Calculated properties

* PdAuGe2 (P21/m): r2SCAN states at Fermi level with spin-orbit coupling 0.29 per eV per atom